1T-tin diselenide (P-3m1), [1-100]–[0001] shear strain: +3.6% | DFT (LDA) | strain energy: 1.110 meV/atom | shearing stress: 0.398 GPa
cubic Rb3Bi (Fm-3m), +0.75% axial strain in the [111] direction | DFT-PBE | volume: 48.1 A^3/atom
NiO (nickel oxide) (R-3m) | PBE+U | magnetic moment: 0.00 Bohr magnetons per atom
bcc tantalum, +0.5% biaxial strain parallel to (001) | EAM (force field) | strain energy: 0.639 meV/atom | ⟨σ∥⟩ (tension positive): 1.138 GPa
ordered Ge0.5Si0.5O2 (C2), +0.75% biaxial strain parallel to (001) | PET-MAD-S 1.6 (machine-learned potential) | strain energy: 0.376 meV/atom | ⟨σ∥⟩ (tension positive): 0.525 GPa
ordered W0.5Mo0.5Te2, nanosheet, biaxial strain ε∥ = +0.8% | DFT-r2SCAN (remark: doubtful: the k-points may have missed a band edge, or a crossing of bands) | IP: 5.00 eV
ordered Hf0.5Ti0.5SSe, nanosheet, biaxial strain ε∥ = +0.8% | optB86b-vdW | electron affinity: 5.59 eV
Sr6SnPbO2 (Fm-3m) | DFT-r2SCAN (remark: doubtful: it includes the strain energy of another functional's geometry) | formation enthalpy: -1.69 eV atom⁻¹